* reaction Ru(C2H5)Cp(CO)2* → Ru(C2H5)(CO)2* + (Cp)* on Ru(0001) precovered with 10.1 O per nm², 1.59 nm² cell: optB88-vdW//rev-vdW-DF2 (remark: the same calculation in rev-vdW-DF2 missed its lab check on clean surfaces' barriers; a lower path may have been missed; DFT didn't follow the whole path) activation barrier relative to the adsorbed reactant 1.50 eV, energy of the activated complex relative to the reactant in the gas phase 0.27 eV
* InGaZnO₄ (amorphous), one Ar atom: PBE0-D3(BJ) on r²SCAN+rVV10 geometries (remark: not checked against measurements; a learned potential made the glass) binding energy at the deepest site in the host (free gas as zero, negative if bound, median across 5 cells) 1.41 eV
* homoatomic Rh adatoms on the rhodium (100) surface, 1.16 nm² cell: r²SCAN+rVV10//rev-vdW-DF2 (remark: not checked against measurements; lies above a mixture of thinner and denser layers in rev-vdW-DF2) mean formation energy per adsorbate under Rh-rich conditions (μ_Rh of the bulk solid) at 3.4 nm⁻² 0.36 eV, mean formation energy per adsorbate under Rh-rich conditions (μ_Rh of the bulk solid) at 5.2 nm⁻² 0.36 eV, mean formation energy per adsorbate under Rh-rich conditions (μ_Rh of the bulk solid) at 6.9 nm⁻² 0.23 eV, mean formation energy per adsorbate under Rh-rich conditions (μ_Rh of the bulk solid) at 8.6 nm⁻² 0.20 eV, mean formation energy per adsorbate under Rh-rich conditions (μ_Rh of the bulk solid) at 10.3 nm⁻² 0.14 eV, mean formation energy per adsorbate under Rh-rich conditions (μ_Rh of the bulk solid) at 12.0 nm⁻² 0.08 eV
* bare, distorted (100) surface of cubic TaN, N atom (bonded to 2 C and Si, and to Ta of the surface; one of 2 alike) of intact adsorbed SiH(NMe2)3, coverage 0.65 per nm²: RPBE ΔSCF on r²SCAN+rVV10 geometries (remark: not checked against measurements; the thin slab distorts; the surface is metastable, as it has a lower form; the slab is probably too thin, so it may be 0.4 eV off; the hole is probably overscreened in this small cell) work-function-corrected N 1s BE shift (adsorbate-free surface Φ added) relative to N coordinated to 2 C and one Si in tris(dimethylamino)silane (TDMAS) vapor -1.01 eV
* amorphous In-Ga-Zn oxide (In:Ga:Zn = 1:3:6), Zn atom (bonded to 4 O; 3.10 Å from the defect) at interstitial H (charge -1; as H on metal; nearest metals Zn at 1.7 Å, Zn at 1.7 Å, Ga at 2.9 Å, Zn at 3.1 Å and Ga at 3.4 Å): r2SCAN (remark: such values missed their lab check; a learned potential made the glass; usually not the lowest form at this charge; the sign means little, as η is near 1) ⁶⁷Zn C_Q 14.3 MHz, EFG asymmetry parameter η 0.91
* gas-phase dissociative electron attachment e⁻ + Zr(NCO)(NMe2)3 → Zr(NMe2)3⁻ + NCO: ωB97M-V//ωB97X-D3(BJ) (remark: not checked against measurements) thermodynamic threshold energy at 0 K 5.38 eV
* diamond (C), point defect Au_C, charge +2, spin 1/2, about C3v symmetry, nucleus: C with 4 C at 1.53 to 1.57 Å, 2.56 Å from the atom with the most spin, mean of 6 alike: DD-PBE0 on HSE06 geometries isotropic HFCC for ¹³C 4.90 MHz, dipolar ¹³C hyperfine coupling constant T (A∥ = a_iso + 2T) 1.24 MHz, local spin population from Voronoi analysis 0.008 electrons
* fluorinated monoclinic HfO2(001), with 7.6 bridging F per nm², then modified (added HF: 0.9 per nm²), recoil ejection of H from the surface, kick along the outward normal to the H atom, which has 1 H-O bond to the surface and lies 0.04 Å below the highest atom, 1.06 nm² cell at 0 K: PBEsol on r²SCAN geometries (remark: not checked against measurements) neutral H removal energy at frozen geometry 5.57 eV
* HfSiO4 [I41/amd], Al on Si's site next to Ti on Hf's site, charge 0, spin 1/2, about Cs symmetry, nucleus: Ti with 8 O at 1.93 to 2.31 Å, part of the defect, 2.12 Å from the atom with the most spin: DD-PBE0 on HSE06 geometries local spin population from Voronoi analysis -0.023 electrons
* rutile SnO₂ [P4₂/mnm, #136], Al_Sn–Nb_Sn pair, charge +1, spin 1/2, about Cs symmetry, nucleus: Al with 6 O at 1.90 to 2.17 Å, part of the defect, 2.03 Å from the atom with the most spin: r²SCAN on HSE06 geometries (remark: the isotropic part lacks core polarization) a_iso(²⁷Al) -17.2 MHz, axial part b of the aluminum-27 hyperfine interaction (A∥ = A_iso + 2b) 0.67 MHz
* elementary step HCOOH* → CHOH* + O* on Mo(321) precovered with 2.4 cyclopentadienyl groups per nm², 1.67 nm² cell: RPBE//rev-vdW-DF2 (remark: the layer has a lower arrangement that the search missed; any barrier to entering the layer is left out) energy of the activated complex relative to the reactant in the gas phase -0.19 eV
* gaseous TaCl4(NSi2H6), name: tetrachloro(disilylamido)tantalum: binary-encounter-Bethe (BEB) theory on Hartree-Fock orbitals with an ωB97M-V threshold (remark: not checked against measurements) 12 eV total electron ionisation (EI) cross-section 0.190 Å², 15 eV total electron ionisation (EI) cross-section 2.27 Å²